At the r²SCAN+rVV10 level, a surface Si atom (bonded to H and 2 Si, and to Si of the adsorbate; 0.1 Å above the adsorbate-free surface's top heavy atom; one of 2 alike) beside reacted SiH2 (inserted into a surface Si-Si bond) on H/Si(100)-(2×1) (1 ML, one H per dimer atom) (areal coverage of 0.85 per square nanometer) (remark: other products may be lower) shows a d_Si-H of 1.50 angstrom, a bond length d(Si-Si) of 2.35 angstrom and a d(Si–Si) to the adsorbate of 2.34 angstrom.
At the RPBE//rev-vdW-DF2 level, the loss of one H atom from adsorbed CoH(PF$_3$) to the Co/Si-terminated CoSi(100) surface, leaving Co(PF$_3$)* and H* shows a reaction barrier measured from the adsorbed reactant of 0.48 eV.